Simulation summary

Compound & Symmetry & Case & Method & Remark & Result \\
\hline
zinc-blende GaP & - & manganese at an interstitial site ($\mathrm{Mn_{i}}$), most stable configuration on the diffusion path & r2SCAN & not checked against measurements & defect relaxation volume in charge state +2 at E$_F$ = E$_{VBM}$ 16.3 Å³; ΔV$_{rel}$ (q = +2, E$_F$ = E$_C$) 10.2 Å³ \\
4H-SiC & - & defect pair of chlorine incorporated on the carbon sublattice and scandium incorporated on the silicon sublattice (ClC–ScSi), ground-state structure at each charge state q & HSE06 & not checked against measurements & defect relaxation volume in charge state +2 at E$_F$ = E$_{VBM}$ 18.3 Å³; ΔV$_{rel}$ (q = +2, E$_F$ = E$_C$) 19.0 Å³; linear strain dependence of the formation energy under in-plane biaxial tension on (001), defect charge +2, Fermi level pinned at the valence band edge -712 meV/%; first derivative of the defect formation energy with respect to tensile strain, [100] uniaxial stress, q = +2, Fermi level pinned at the top of the valence band -282 meV/% \\
α-quartz SiO$_2$ & P3$_2$21 & defect pair of magnesium incorporated on the silicon sublattice and tin incorporated on the silicon sublattice (MgSi–SnSi), ground-state structure at each charge state q & r2SCAN & not checked against measurements & defect relaxation volume in charge state -2 at E$_F$ = E$_{VBM}$ 26.4 Å³; ΔV$_{rel}$ (q = -2, E$_F$ = E$_C$) -3.4 Å³; linear strain dependence of the formation energy under in-plane biaxial tension on (001), defect charge -2, Fermi level pinned at the valence band edge -138 meV/%; lowest slope of formation energy vs. tensile strain among defect orientations, uniaxial stress along [100], charge -2, Fermi level at the valence band maximum -93 meV/%; maximum strain derivative of the defect formation energy over orientations, uniaxial tension along [100], charge state -2, Fermi level at the VBM -39 meV/% \\
Ti2N & P42/mnm & P trapped at a vacancy of N, P next to 6 Ti & r2SCAN & rough, from a coarse k-mesh & trace of the relaxation volume tensor 14.8 Å³ \\